Computed values

alpha-aluminium oxide (R-3c, No. 167), La-H pair (La_Al–H_i), charge-state-specific ground-state geometry / DD-r2SCAN (remark: not checked against measurements) / (+/-) thermodynamic transition level above the valence band edge: 6.81 eV / pressure coefficient of ε(+1/-1) − E_V: 8 meV/GPa / pressure coefficient of the (+1/-1) transition level relative to the conduction band, as depth below the CBM: 42 meV/GPa
prereaction complex for the insertion SiCl(CH3)3(g) + SiHCl(g) → CH3Si(CH3)2SiHCl2(g), multiplicity = 1 / PW6B95-D3(BJ)//ωB97X-D3(BJ) (remark: not checked against measurements) / H − H(separated reactants) at 298 K: -38.4 kJ/mol
monoclinic hafnium dioxide, Ba-Ba pair (Ba_Hf–Ba_Hf), charge -1, spin 1/2, about C1 symmetry, nucleus: Hf with 7 O at 2.01 to 2.28 Å, 2.01 Å from the atom with the most spin / HSE06 (remark: this charge is never the stable one) / net unpaired spin inside the atomic Voronoi polyhedron: -0.019 electrons / s-orbital spin population in the atom's PAW sphere: -0.001 electrons / l = 1 component of the spin population in the atom's PAW sphere: -0.001 electrons / integrated d spin density inside the atomic PAW sphere: -0.019 electrons
second intermediate for Si-N bond breaking in Si3N4 wet etching by aqueous NH3 (cluster model Si(NHSiH3)3-NH2), 3 further explicit waters, etchant at 1 mol/L, associative path; at this point: adduct / B3LYP-D4/C-PCM / Si–N_LG distance (LG: leaving group): 2.118 angstrom / length of the new Si-O bond: 1.683 angstrom / entering group–reaction centre–leaving group bond angle: 87 deg
wurtzite AlN (P63mc), S on N's site next to a vacancy of N, charge -1, spin 1/2, about C1 symmetry, nucleus: Al with 4 N at 1.86 to 1.90 Å, 6.07 Å from the atom with the most spin / HSE06 / aluminum-27 nuclear quadrupole coupling eQV_zz/h: -4.27 MHz / EFG asymmetry (V_xx − V_yy)/V_zz: 0.16 / net unpaired spin inside the atomic Voronoi polyhedron: 0.008 electrons / s-orbital spin population in the atom's PAW sphere: 0.003 electrons / l = 1 component of the spin population in the atom's PAW sphere: 0.004 electrons
wurtzite GaN (P63mc), P on N's site next to interstitial Be, charge +1, spin 1/2, about Cs symmetry / DD-PBE0 on HSE06 geometries (remark: this charge is never the stable one) / total spin-up minus spin-down population of the Be atoms: 0.34 electrons / total spin-up minus spin-down population of the Ga atoms: 0.26 electrons / total spin-up minus spin-down population of the N atoms: 0.36 electrons / total spin-up minus spin-down population of the P atoms: 0.04 electrons
amorphous Ga2O3, Ga atom (bonded to 5 O; 3.57 Å from the defect) at interstitial H (charge -1; as H on metal; nearest metals Ga at 1.6 Å, Ga at 2.0 Å, Ga at 3.1 Å, Ga at 3.6 Å and Ga at 3.6 Å) / LAK on r2SCAN geometries (remark: such values missed their lab check; a learned potential made the glass; usually not the lowest form at this charge) / ⁷¹Ga quadrupole coupling C_Q (eQV_zz/h): 9.2 MHz
ordered Mg0.25Zn0.75Se (P-43m, No. 215), Se-site Sn (Sn_Se), ordered phase of the alloy / G0W0 from r2SCAN + r2SCAN relaxation energies (remark: a charge may not be stable; the host's gap may be too narrow; not converged with the cell's size; not checked against measurements) / (3+/2+) thermodynamic transition level above the valence band edge: 0.82 eV / (2+/+) thermodynamic transition level above the valence band edge: 1.07 eV
the gas-phase ion-pair formation e⁻ + Fe(acac) → Fe⁺ + acac⁻ + e⁻, acac: acetylacetonato / CCSD(T)//ωB97X-D3(BJ) (remark: not checked against measurements; a ground state's spin is unsure) / thermochemical onset at 0 K: 8.69 eV
lithium fluoride (Fm-3m, No. 225), (210) cleavage, cleavage across an interplanar gap of 0.89 Å, exposing Li and F atoms on each side / HSE06 on r2SCAN geometries (remark: not checked against measurements) / ideal work of separation to form two surfaces relaxed with (1×1) periodicity: 1.14 J/m2
rutile-type SnO2(110) with an adsorbed coverage of 14.0 H per nm² on the initially bare surface, periodic surface cell, 1.29 nm² in area / r2SCAN+rVV10 (remark: a rebuilt layer, which a real surface needn't reach; electrons probably enter the slab's conduction band, so it's sensitive to the cell and method; sensitive to the slab's thickness) / mean atoms-in-molecules (AIM) charge by Bader partitioning for added H with O coordination number 1: 0.61 e / d_H-O (avg.), added H bound to 1 O: 0.984 angstrom
orthorhombic (Pca2_1) ZrO2(001) ferroelectric capacitor with N-terminated TiN(111) electrodes at zero bias, 8 cation layers, rock-salt TiN strained to match the film, abrupt interfaces, single domain, polarization referenced to cubic fluorite / RPBE on r2SCAN+rVV10 geometries (remark: the same calculation in HSE06 missed its lab check; an electrode reconstructed) / electron Schottky barrier height with polarization pointing away from the interface: 2.09 eV / φ_Bn at the interface where P points from the film into the electrode: 3.64 eV / p-type Schottky barrier with polarisation pointing away from the interface: 1.89 eV / p-type Schottky barrier with polarisation pointing towards the interface: 0.35 eV
reaction N2H4* → 2 NH2* on Ru(0001) precovered with 1.3 dmbd per nm², 1.59 nm² cell, dmbd: 2,3-dimethylbutadiene / harmonic transition-state theory on r2SCAN+rVV10//rev-vdW-DF2 (remark: the same calculation in rev-vdW-DF2 missed its lab check on clean surfaces' barriers) / log10 k_fwd (s⁻¹) at 200 °C: 8.8 / log10 k_fwd (s⁻¹) at 300 °C: 9.6 / log10 k_fwd (s⁻¹) at 400 °C: 10.1 / log10 of the site-normalized backward rate constant in s⁻¹ at unit coverages, 300 °C: -6.7
bare MgO(100), ordered monolayer of the amine C10H6F17N (R-NH2 → RNH2*, R = 1H,1H,2H,2H-perfluorodecyl), 3.25 molecules per nm², 2 per cell / rev-vdW-DF2 (remark: not checked against measurements) / per-molecule reaction energy ΔE_r (from the uncoated surface and gaseous reactant, ΔE_r < 0 favorable): -1.29 eV / monolayer formation energy per unit area from the uncoated surface and the gas (negative if favourable): -4.2 eV/nm²
Si dangling bond (backed by two C and one N) with added SH near the interface of nitrided SiO2 on 4H-SiC(11-20), distance 0.7 Å from interface 2 into 4H-SiC / HSE06 (remark: one site in one model; the site was built around H, so may be tight; a lower structure may be missing; not checked against measurements) / passivation reaction energy (negative if exothermic) exchanging atoms with orthorhombic S8 and H2 molecules (Fermi level at mid-gap of 4H-SiC): -1.29 eV / passivation ΔE (exothermic negative) for reaction with H2S giving off 1/2 H2, Fermi level at gap center of 4H-SiC: -0.86 eV
low-cristobalite SiO2(101) carrying 4.9 single (Q³) SiOH groups per 100 Å², reaction O-Ta(NMe2)4* → O-TaH(NMe2)3* + MeN=CH2 (β-hydride elimination; following O-H* + Ta(NMe2)5 → O-Ta(NMe2)4* + HNMe2; the grafted Ta is bonded to one O of the surface), simulation box cross-sectional area: 1.63 nm2 / transition-state theory on HSE06-D3(BJ)//r2SCAN+rVV10 (remark: not checked against measurements; a lower path may exist; the products lie above the transition state; the saddle may be that of another motion) / log10 of the barrier-crossing rate constant (k in s⁻¹) at 100 °C: -11.1 / log10 of the barrier-crossing rate constant (k in s⁻¹) at 200 °C: -6.0 / log10 of the barrier-crossing rate constant (k in s⁻¹) at 300 °C: -2.6 / log10 of the barrier-crossing rate constant (k in s⁻¹) at 400 °C: -0.2